cubic Sc4C3 (space group No. 220) / r²SCAN+rVV10 / modulus of elasticity in shear: 74 GPa / Young's modulus E: 185 GPa
monoclinic VCr2Li3O6 (space group No. 12) / r²SCAN+U / ρ_calc: 4.26 g/cm3 / energy relative to the most stable decomposition products: 6 meV atom⁻¹